At the DFT (PBE) level, the (100) surface of TiSiO4 (Cmmm) (9.4 Å film) shows a calculated smallest direct gap of 0.709 eV.